Simulation summary

HSE06-D3(BJ)//r2SCAN+rVV10 with a CCSD(T) cluster correction run on amorphous SiO2 with a surface Si-CH3 density of 4.1 nm⁻², etch step (*O)3Si(CH3) + HF(g) + H2O(g) → (*O)2SiF(CH3) + *OH + H2O(g) (HF breaking the Si-O back bond, with H2O as the proton's relay), initial d(Si-O) = 1.62, 1.64, 1.67 Å and d(Si-C) = 1.85 Å at the reacting Si, 1.62 Å bond broken, cell area 1.45 nm² (remark: r2SCAN+rVV10 missed its lab check on barriers; may include the release of crowding strain; one patch of a glass that a learned potential made; one site of one small amorphous model) finished: E_act (adsorbed reactants → TS) = 1.13 eV, ΔE‡ measured from the separated reactants = 0.16 eV, Ea,rev (from adsorbed products) = 0.69 eV
rev-vdW-DF2//r2SCAN+rVV10 run on Si(001)-(2×1) with SB steps having rebonded edges and Cl passivation away from the reaction site, reaction H* + H* → H2(g) (recombinative desorption) at two neighbouring rebonded atoms at a step's foot (Si-H and Si-H), A = 4.73 nm² per surface cell (remark: r2SCAN+rVV10 missed its lab check on barriers) finished: activation energy Ea = 2.11 eV, Ea,rev (from adsorbed products) = -0.09 eV, overall energy barrier including desorption (largest rise from any state to a later one) = 2.28 eV